First-principles data

α-cristobalite SiO2(101) with 4.9 single silanols per nm², band of the bend of CH bonded to two C and Ru (the 3rd highest in wavenumber of 3 such; 5 modes per cell) at the reacting site before the step O-Ru(EtCp)* + N2H4 → O-Ru(NHNH2)* + EtCpH (earlier: Ru(EtCp)(dmpd) binds at O-H and loses dmpd as Hdmpd; dmpd = 2,4-dimethylpentadienyl), 1.6 nm² cell by rev-vdW-DF2 (remark: such values missed their lab check in r2SCAN+rVV10) → harmonic wavenumber (intensity-weighted mean) 827 cm-1
AlN(0001), with three F for every four top Al atoms, surface Al atom (bonded to F and 3 N; 1.7 Å below the adsorbate-free surface's top heavy atom; one of 3 alike) beside intact adsorbed AlMe3, coverage 1.00 per nm² by PBEsol ΔSCF on r2SCAN+rVV10 geometries (remark: its lab check passed, but had no case like this; the slab has an unscreened polarization field; the slab's own field lowers the top's lines by roughly 0.55 eV against the substrate's; its calibration, in a metal, may not carry over; a bond of the surface opens) → core-level Al 2p3/2 binding energy (from the vacuum level of the adsorbate-free surface, calibrated to one measured line) 79.57 eV
gas-phase dissociative electron attachment e⁻ + Zr(OMe)4(NCMe) → Zr(OMe)4⁻ + MeCN, NCMe: acetonitrile by ωB97M-V//ωB97X-D3(BJ) (remark: not checked against measurements) → thermochemical threshold energy at 0 K 0.82 eV
amorphous InGaZnO_x (In/Ga/Zn molar ratio 1/4/1), O atom (bonded to 1 In and 2 Ga at 1.81 to 2.09 Å), sample 5, generated by quenching, no defect introduced by LAK on r2SCAN geometries (remark: such values missed their lab check; a learned potential made the glass) → quadrupole coupling C_Q of ¹⁷O 4.76 MHz